beta-silicon carbide, Zr substitutional on C, neutral, Zr relaxed off the site, like an interstitial beside a vacancy, 1e20 defects/cm³ by HSE06 (partly with r²SCAN force constants) + T-matrix and Boltzmann transport (remark: the same calculation in r2SCAN missed its lab check; from a small supercell, whose images affect the defect strongly) -> average phonon-defect scattering rate at 2 THz due to force-constant changes only 0.65 ns⁻¹, average phonon-defect scattering rate at 3 THz due to force-constant changes only 6.5 ns⁻¹, average phonon-defect scattering rate at 4 THz due to force-constant changes only 210 ns⁻¹, average phonon-defect scattering rate at 6 THz due to force-constant changes only 96 ns⁻¹, average phonon-defect scattering rate at 8 THz due to force-constant changes only 200 ns⁻¹, average phonon-defect scattering rate at 12 THz due to force-constant changes only 150 ns⁻¹